{"compound": "orthorhombic ZrNbCN", "space_group": "Pmma, No. 51", "system": "+1% biaxial strain in the (001) plane, other dimensions held", "method": "TM", "density of states N(E) averaged over approximately EF ± 0.2 eV [states/eV per atom]": 0.251, "strain energy [meV per atom]": 4.805, "average in-plane stress (tensile positive) [GPa]": 6.738}
{"compound": "tetragonal intermetallic MgCrRh2", "space_group": "P4/mmm, No. 123", "method": "r2SCAN-L", "density of states N(E) averaged over approximately EF ± 0.2 eV [states/eV per atom]": 0.768, "average electron speed at the Fermi level [10⁵ m/s]": 2.416, "spin polarisation near the Fermi level [%]": 62.34, "largest atomic spin magnetic moment [Bohr magnetons]": 2.304}
{"compound": "orthorhombic intermetallic Co2Ir3Al4", "space_group": "Pmmm, No. 47", "system": "on the lattice of Co2Cu3Al4", "method": "r2SCAN", "density of states N(E) averaged over approximately EF ± 0.2 eV [states/eV per atom]": 0.478, "spin polarisation near the Fermi level [%]": -49.43, "largest atomic spin magnetic moment [Bohr magnetons]": 1.908}
{"compound": "tetragonal intermetallic Sr5Ca", "space_group": "P4/mmm, No. 123", "method": "r2SCAN", "density of states N(E) averaged over approximately EF ± 0.2 eV [states/eV per atom]": 1.431, "C11 [GPa]": 12.57, "C12 [GPa]": 13.06, "C13 [GPa]": 10.20, "C33 [GPa]": 15.14, "C44 [GPa]": 11.45}
{"compound": "orthorhombic yttrium nickel boride (YNi2B2)", "space_group": "Fddd, No. 70", "system": "+2% uniaxial strain along [001]", "method": "PBEsol", "density of states N(E) averaged over approximately EF ± 0.2 eV [states/eV per atom]": 0.602, "strain energy [meV per atom]": 1.567, "σ_uniaxial (tensile > 0) [GPa]": 1.789}
{"compound": "cubic ordered Si0.5Sn0.5", "space_group": "Fm-3m, No. 225", "method": "SCAN", "density of states N(E) averaged over approximately EF ± 0.2 eV [states/eV per atom]": 0.508, "average electron speed at the Fermi level [10⁵ m/s]": 13.26}
{"compound": "orthorhombic intermetallic Ba2IrPtIn4", "space_group": "Amm2, No. 38", "system": "-1% uniaxial strain along [010]", "method": "r2SCAN", "remark": "doubtful", "density of states N(E) averaged over approximately EF ± 0.2 eV [states/eV per atom]": 0.403}
{"compound": "tetragonal scandium vanadium antimonide (ScVSb)", "space_group": "I4/mmm, No. 139", "method": "MS0", "density of states N(E) averaged over approximately EF ± 0.2 eV [states/eV per atom]": 0.784}
{"compound": "cubic intermetallic Ag7Cu", "space_group": "Fm-3m, No. 225", "method": "SG4", "density of states N(E) averaged over approximately EF ± 0.2 eV [states/eV per atom]": 0.287, "Hill shear modulus [GPa]": 42.67, "E_Hill [GPa]": 114.5, "C11 [GPa]": 151.0, "C12 [GPa]": 105.5, "C44 [GPa]": 64.91}
{"compound": "rhombohedral hafnium titanium tungsten nitride (HfTi2W2N5)", "space_group": "R3m, No. 160", "method": "PBEsol", "density of states N(E) averaged over approximately EF ± 0.2 eV [states/eV per atom]": 0.474}
{"compound": "trigonal intermetallic CdLaAu2Zn2", "space_group": "P-3m1, No. 164", "method": "BLYP", "density of states N(E) averaged over approximately EF ± 0.2 eV [states/eV per atom]": 0.537}
{"compound": "Mg4Pt2GaSn", "space_group": "P-6m2", "system": "+0.5% uniaxial strain along [1-100]", "method": "r2SCAN", "density of states N(E) averaged over approximately EF ± 0.2 eV [states/eV per atom]": 0.165, "strain energy [meV per atom]": 0.174, "σ_uniaxial (tensile > 0) [GPa]": 0.566}
{"compound": "eta-AuSn4", "space_group": "Ccce, No. 68", "system": "+3.6% shear strain between [001] and [100]", "method": "r2SCAN", "density of states N(E) averaged over approximately EF ± 0.2 eV [states/eV per atom]": 0.410, "strain energy [meV per atom]": 3.038, "shearing stress (τ) [GPa]": 1.036}
{"compound": "In3Se", "space_group": "R-3m", "method": "r2SCAN", "density of states N(E) averaged over approximately EF ± 0.2 eV [states/eV per atom]": 0.361, "average electron speed at the Fermi level [10⁵ m/s]": 8.929, "relative energy vs. the Imm2 polymorph [meV per atom]": -29.52}
{"compound": "cubic intermetallic MnPtNiAl", "space_group": "F-43m, No. 216", "system": "at 4 GPa", "method": "r2SCAN", "density of states N(E) averaged over approximately EF ± 0.2 eV [states/eV per atom]": 0.548, "average electron speed at the Fermi level [10⁵ m/s]": 5.436, "spin polarisation near the Fermi level [%]": -40.13, "largest atomic spin magnetic moment [Bohr magnetons]": 3.821}
{"compound": "rhombohedral tin telluride (Sn2Te3)", "space_group": "R-3m, No. 166", "system": "+3.6% biaxial strain in the (0001) plane", "method": "r2SCAN", "density of states N(E) averaged over approximately EF ± 0.2 eV [states/eV per atom]": 0.465}
{"compound": "tetragonal barium manganese oxide (Ba2Mn2O5)", "space_group": "P4/mmm, No. 123", "method": "r2SCAN", "remark": "not the ground state", "density of states N(E) averaged over approximately EF ± 0.2 eV [states/eV per atom]": 0.209, "spin polarisation near the Fermi level [%]": 93.96, "largest atomic spin magnetic moment [Bohr magnetons]": 3.444}
{"compound": "monoclinic Ni3Se4", "method": "r2SCAN", "density of states N(E) averaged over approximately EF ± 0.2 eV [states/eV per atom]": 0.553}
{"compound": "trigonal intermetallic CoAg2AuIn2", "space_group": "P3m1, No. 156", "system": "on the lattice of CoAg2CuIn2", "method": "r2SCAN", "density of states N(E) averaged over approximately EF ± 0.2 eV [states/eV per atom]": 0.288, "spin polarisation near the Fermi level [%]": -21.24, "largest atomic spin magnetic moment [Bohr magnetons]": 1.825}
{"compound": "NiPt3", "space_group": "P4/nmm", "method": "PBEsol", "density of states N(E) averaged over approximately EF ± 0.2 eV [states/eV per atom]": 1.679, "spin polarisation near the Fermi level [%]": -14.82, "largest atomic spin magnetic moment [Bohr magnetons]": 0.592, "orbital moment of the most magnetic element [Bohr magnetons]": 0.031}
{"compound": "rhombohedral In4N3P", "space_group": "R3m, No. 160", "method": "r2SCAN", "density of states N(E) averaged over approximately EF ± 0.2 eV [states/eV per atom]": 0.079}
{"compound": "cubic intermetallic Cr2Os", "space_group": "Fd-3m, No. 227", "method": "WC", "density of states N(E) averaged over approximately EF ± 0.2 eV [states/eV per atom]": 0.759}
{"compound": "orthorhombic vanadium niobium zirconium silicide (VNb2ZrSi4)", "space_group": "Pmmm, No. 47", "system": "at 12 GPa", "method": "r2SCAN", "density of states N(E) averaged over approximately EF ± 0.2 eV [states/eV per atom]": 0.493}
{"compound": "tetragonal vanadium manganese silicide (V5MnSi2)", "space_group": "P-4m2, No. 115", "system": "+1.5% uniaxial strain along [001]", "method": "SCAN", "density of states N(E) averaged over approximately EF ± 0.2 eV [states/eV per atom]": 0.625}
{"compound": "tetragonal nickel oxide (NiO)", "space_group": "I4/m, No. 87", "system": "on the lattice of ZnO", "method": "BLYP", "density of states N(E) averaged over approximately EF ± 0.2 eV [states/eV per atom]": 0.858, "spin polarisation near the Fermi level [%]": -92.52, "largest atomic spin magnetic moment [Bohr magnetons]": 1.557, "experimental value": "unstrained NiO (Fm-3m): ordered moment = 2 μB (for Ni, bulk)"}
{"compound": "tetragonal intermetallic BaZnPb6", "space_group": "P4/mmm, No. 123", "system": "on the lattice of BaZnIn6", "method": "r2SCAN+SOC", "remark": "doubtful", "density of states N(E) averaged over approximately EF ± 0.2 eV [states/eV per atom]": 0.379}
{"compound": "Co4Ge", "space_group": "C2/c", "system": "no spin", "method": "HSE06", "density of states N(E) averaged over approximately EF ± 0.2 eV [states/eV per atom]": 0.472}
{"compound": "cubic intermetallic CrMn2Co", "space_group": "Fm-3m, No. 225", "system": "+0.8% biaxial strain in the (110) plane", "method": "PBEsol", "remark": "doubtful", "density of states N(E) averaged over approximately EF ± 0.2 eV [states/eV per atom]": 0.365, "average electron speed at the Fermi level [10⁵ m/s]": 3.276, "spin polarisation near the Fermi level [%]": 25.20, "largest atomic spin magnetic moment [Bohr magnetons]": 2.400, "E_MCA (positive: easy axis, negative: easy plane) [meV per atom]": -0.003, "magnetocrystalline anisotropy constant K (K > 0 for an easy axis) [MJ/m³]": -0.038}
{"compound": "orthorhombic ZrSeTe", "space_group": "Immm, No. 71", "system": "at 4.5 GPa", "method": "HISS", "density of states N(E) averaged over approximately EF ± 0.2 eV [states/eV per atom]": 0.547}
{"compound": "monoclinic ordered Sn2.5Si0.5C2", "space_group": "Cm, No. 8", "system": "at 4 GPa", "method": "OFR2", "density of states N(E) averaged over approximately EF ± 0.2 eV [states/eV per atom]": 0.327}
{"compound": "orthorhombic intermetallic Mn3FeZn2Al2", "space_group": "Fmmm, No. 69", "method": "PBEsol", "density of states N(E) averaged over approximately EF ± 0.2 eV [states/eV per atom]": 0.580, "spin polarisation near the Fermi level [%]": -38.30, "Hill shear modulus [GPa]": 78.28, "E_Hill [GPa]": 198.3, "largest atomic spin magnetic moment [Bohr magnetons]": 2.586, "ν_VRH": 0.267}
{"compound": "trigonal hafnium tantalum aluminum carbide (Hf3Ta2AlC2)", "space_group": "P3m1, No. 156", "method": "PBEsol", "density of states N(E) averaged over approximately EF ± 0.2 eV [states/eV per atom]": 0.581}